Calculated properties

With PBEsol on r2SCAN geometries, we obtain for interstitial Mg in ZrSi2 [Cmcm] (remark: not checked against measurements) a heat of solution of Mg from bulk magnesium of 3.44 eV.
With PBEsol ΔSCF on r2SCAN+rVV10 geometries, we obtain for an S atom (in SH; bonded to H, and to Si of the surface) of reacted atomic S (turned into SH (with H from the slab, on Si)) on H-terminated Si(111) (one H per top-layer Si atom) (θ = 0.87 nm⁻²) (remark: not checked against measurements; other products may be lower) a S 2p3/2 core-level shift with respect to S bound to 2 H atoms in gaseous H2S of -2.98 eV.
With optB88-vdW on rev-vdW-DF2 geometries, we obtain for an ordered monolayer of the thiol C11H24OS (R-SH → RS* + ½ H2, R = 11-hydroxyundecyl) on bare Ni(111) (4.81 molecules per nm², 1 per cell) (remark: not checked against measurements; uncertain by about 0.2 μB) a spin moment change Δm_s of the FM slab on coating of -0.5 μB per molecule.
With DFT (r2SCAN), we obtain for a trigonal O2 Si1(10-10) slab [P3121, no. 152] (α-quartz structure, 17.0 Å slab, relaxed in the 1×1 cell, a corrugated cut whose sides interlock by 1.15 Å, with O outermost on both sides) (remark: the slab may have begun to change phase, so it may depend on the thickness; may depend on the slab's thickness; may be a surface state) an ionization potential, lower of its 2 distinct values of 6.54 eV and a depth of the highest occupied level below the vacuum level, larger of 2 distinct values of 8.21 eV.
Calculations on thermal ALD of RuAl on Al/Ru-terminated RuAl(110) from Ru(tmm)(CO)3, then Al(CH3CH(CH2)CH3)3 (doses: 10 Pa for 2 s then 100 Pa for 10 s, with 5 s purges, tmm: trimethylenemethane) with a mean-field microkinetic model on rev-vdW-DF2 (worse than guessing on published processes) (remark: this model missed its lab check; the model has no sink for the precursor's carbon, so any that stays limits growth; no growth of RuAl, with solid C favoured; that may be false, as this functional puts deposition too far uphill) yield a net Al atom uptake per ALD cycle at 200 °C of 0.00 atoms/nm², a net Ru atom uptake per ALD cycle at 200 °C of 0.00 atoms/nm², a net Al atom uptake per ALD cycle at 300 °C of 0.012 atoms/nm², a net Ru atom uptake per ALD cycle at 300 °C of 0.00 atoms/nm², a net Al atom uptake per ALD cycle at 400 °C of 0.00 atoms/nm² and a net Ru atom uptake per ALD cycle at 400 °C of 0.00 atoms/nm².
Calculations on an O atom (neighbours Ga at 1.89 Å (which has 5 O), Ga at 1.90 Å (4 O), In at 2.18 Å (5 O)) in amorphous In-Ga oxide (In:Ga = 2:1) (defect-free, quenched sample 1, 1 eV broadening, energy scale calibrated to ZnO's measured peak) with LAK with a full core hole on r2SCAN geometries (remark: not checked against measurements; a learned potential made the glass) yield a maximum cross-section σ_max of the 1st of 3 O K-edge absorption peaks of 0.99 Mb, a cross section at the 2nd of 3 maxima in the O K-edge NEXAFS of 1.03 Mb and an O K-edge absorption cross section at the 3rd of 3 peaks of 0.38 Mb.
Calculations on the F_i–Nb_Hf complex in monoclinic HfO2 [P21/c, no. 14] (charge -1, spin 1/2, about C1 symmetry, nucleus: Hf with 7 O at 2.04 to 2.26 Å, 3.44 Å from the atom with the most spin) with r2SCAN on HSE06 geometries yield a spin-up minus spin-down electron count in the atom's Voronoi cell of 0.006 electrons.
Calculations on the reaction of SiH(CH3)3 with CH3CH2OH to form Si(CH3)3(OCH2CH3) and H2 in the gas phase with PW6B95-D3(BJ)//ωB97X-D3(BJ) (remark: the same calculation in ωB97M-V missed its lab check on activation energies) yield an enthalpy of activation at 298 K (singlet pathway, from separated reactants) of 139.9 kJ/mol.
With DFT (r2SCAN), we obtain for an In atom (with a share of the trapped electrons; neighbours O at 2.14, 2.19, 2.22 and 2.32 Å; nearest metal In at 2.96 Å; 2.68 Å from the defect) at interstitial H (charge -1; as a hydroxyl; nearest metals Ga at 2.4 Å, In at 2.6 Å, In at 2.7 Å, In at 2.8 Å and In at 2.9 Å) in amorphous In-Ga oxide (In:Ga = 3:1) (remark: a learned potential made the glass; metals trap two of the electrons, and in HSE06 such forms are almost never as stable as charge +1; includes a lasting rearrangement of the glass) an increase in s-electron count within the atomic sphere relative to the same atom without the defect of 0.13.
Calculations on a C dangling bond (backed by three Si) with B in place of the C near the interface of SiO2 on the polar faces of 4H-SiC (1.0 Å into the 4H-SiC from interface 2, the C face, (000-1), of 4H-SiC against SiO2) with TASK (remark: one site in one model; the same calculation in HSE06 missed its lab check) yield a (+1/0) charge transition level above the VBM of 4H-SiC of 0.00 eV and a (0/-1) charge transition level above the VBM of 4H-SiC of 1.89 eV.
With binary-encounter-Bethe (BEB) theory on Hartree-Fock orbitals with an ωB97M-V threshold, we obtain for gaseous Fe(CO)3(thf) (name: tricarbonyl(tetrahydrofuran)iron) (remark: not checked against measurements) a total electron-impact ionization cross section at 50 eV of 18.5 Å², a total electron-impact ionization cross section at 70 eV of 20.7 Å², a total electron-impact ionization cross section at 100 eV of 21.2 Å², a total electron-impact ionization cross section at 200 eV of 18.2 Å², a total electron-impact ionization cross section at 500 eV of 11.4 Å² and a total electron-impact ionization cross section at 1000 eV of 7.10 Å².
Calculations on Hf-site In near the a-HfO2/a-In2O3 interface (site in the amorphous HfO2 film, 2.2 Å off interface 1, CN = 6 (O)) with hybrid DFT (HSE06) (remark: one site in one model) yield a net spin magnetic moment in charge state -1 of 0.00 μB, a shortest bond length of the In atom, to O, charge state -1 of 2.063 Å and an IAO partial charge on In (charge state -1) of 1.15 e.
Calculations on a surface Al atom (bonded to 3 N; 2.0 Å below the adsorbate-free surface's top heavy atom) beside intact adsorbed acetylacetone (enol) on AlN(0001), with three F for every four top Al atoms (coverage 1.00 per nm²) with r2SCAN on r2SCAN+rVV10 geometries (remark: the slab has an unscreened polarization field; a bond of the surface opens) yield a ground-state q_Bader(Al) of 2.37 e and a QTAIM charge of Al in the presence of the core hole, including the hole's charge of 2.59 e.
Calculations on P migration by the interstitial mechanism in Ta2N [P-31m] (at rest P takes a site of N and pushes that atom out, in the slowest direction, along [001]) with r2SCAN + harmonic transition-state theory (remark: not checked against measurements; the lowest interstitial has a host atom off its site, which may take a high barrier to reach; in the undisturbed crystal it would dissolve less, bind to vacancies more strongly and perhaps move faster; one saddle of the network is mostly a move of host atoms, with an assumed prefactor; reaching this path from the most stable site may cost more) yield a log10 diffusivity (m²/s, T = 100 °C) of -51.0, a log10 diffusivity (m²/s, T = 400 °C) of -31.2, a log10 diffusivity (m²/s, T = 800 °C) of -22.0, an activation energy for diffusion from the Arrhenius slope at 400 °C of 3.30 eV and a base-10 logarithm of the Arrhenius prefactor for diffusion in m²/s at 400 °C of -6.5.
With DFT (r2SCAN), we obtain for interstitial Ag in anatase TiO2 [I41/amd] (in the lowest form on its migration path) (remark: not checked against measurements) a lowest principal elastic dipole moment at charge +1 and E_F = E_v (positive sign: defect expands the lattice) of 10.3 eV, an intermediate principal value of the elastic dipole tensor (positive = expansive) for charge state +1, Fermi level at the VBM of 13.9 eV and an elastic dipole tensor, max. principal value (q = +1, E_F at VBM, > 0 for expansion) of 13.9 eV.
Calculations on Mn_Al in luzonite-type Ga0.75Al0.25As (ordered phase of the alloy) with DFT (r2SCAN) yield a d_NN(Mn–As) at q = 0 of 2.46 Å, a Δr(Mn) from the lattice site, q = 0 of 0.01 Å, a d_NN(Mn–As) at q = -1 of 2.49 Å and a Δr(Mn) from the lattice site, q = -1 of 0.00 Å.
Calculations on the vapor-phase conversion of Ru(CH2CHCHCH2)(CO)2 into RuH(CH2CHCHCH2)Br(CO)2 via HBr oxidative addition with ωB97X-D3(BJ) (remark: a species has a lower, rearranged form) yield a reaction entropy change ΔS at 298 K and a pressure of 1 bar of -145.2 J/(mol K) and a zero-point energy difference (products minus reactants) of 10.7 kJ/mol.
Calculations on a T-phase (P42/nmc) Hf0.5Zr0.5O2 (101) film with 6 layers of metal ions and vacuum on both sides (indexed on a 3.6 × 3.6 × 5.2 Å cell, Hf and Zr in alternate planes, with 2 H2O taken up on each face, doped with 2 Y for Hf and 1 O vacancy per 45 Å² cell, dopants in the outermost cation layer at the face with the higher vacuum level before doping) with r2SCAN+rVV10 (remark: not checked against measurements; sensitive to the arrangement of H) yield a dopant-induced change in the vacuum energy difference across the slab (surface with higher E_vac before doping minus the opposite surface) of -1.63 eV.
With hybrid DFT (HSE06), we obtain for the Ti_Mg–B_Mg complex in rock-salt MgO (charge 0, spin 3/2, about C1 symmetry, nucleus: O with 5 Mg at 1.96 to 2.05 Å, 4.81 Å from the atom with the most spin) (remark: a state with opposed spins is lower; the ground state is unsure) an isotropic ¹⁷O HFCC of -14.8 MHz, an A_dip(¹⁷O) (A∥ = A_iso + 2A_dip) of -1.66 MHz, a C_Q(¹⁷O) of 1.61 MHz, a η of 0.13, a spin-up minus spin-down electron count in the atom's Voronoi cell of 0.043 electrons and an integrated s spin density inside the atomic PAW sphere of 0.005 electrons.
Calculations on the Zn_Ga–Si_Ga complex in β-Ga2O3 [C2/m, no. 12] (ground-state configuration in each charge state) with hybrid DFT (HSE06) (remark: not checked against measurements) yield a trace of the relaxation volume tensor for q = +1, E_F at the VBM of -0.5 Å3 and a defect relaxation volume in charge state +1 at E_F = E_CBM of 6.9 Å3.
With RPBE//rev-vdW-DF2, we obtain for atomic Cl adsorbed on Si-terminated tetragonal WSi2(112) precovered with 4.8 Cl per nm² (slab area 1.24 × 10⁻¹⁴ cm² per cell) (remark: the same calculation in rev-vdW-DF2 missed its lab check on clean surfaces; the surface itself rearranges) an adsorption energy ΔE_ads (exothermic negative) of -2.30 eV and a ΔE_ads relative to the clean surface (positive = weaker adsorption) of 1.19 eV.
With RPBE//r2SCAN+rVV10, we obtain for the etch step O3(g) → O (on 1 C) + O2 (on 1 C) (O3 breaking its O-O bond) on bare diamond(100), with symmetric dimers (2×1) (periodic surface cell, 1.01 nm² in area) (remark: not checked against measurements; its electronic state is in doubt; r2SCAN+rVV10's magnetism here may be an artefact) an E(product) − E(separated reactants) of -3.57 eV.
Calculations on the H_i–La_Zr complex in ordered Hf0.5Zr0.5O2 [Pc, no. 7] (polar orthorhombic phase, Hf and Zr in alternate (001) planes, charge 0, C1 symmetry, local vibrational mode: the 2nd highest of 2, a bend or wag of H across its bond to O) with RPBE at r2SCAN's lattice yield a wave number within the harmonic approximation of 908 cm-1.
With DFT (PBEsol), we obtain for tetragonal (P42/nmc) Hf0.75Zr0.25O2 with Y on 12.5% of the cation sites and compensating vacancies on 3.12% of the O sites (stress-free, one quasi-random Hf21Zr7Y4O62 cell) (remark: not checked against measurements) an ε_∞ (mean) of 5.14.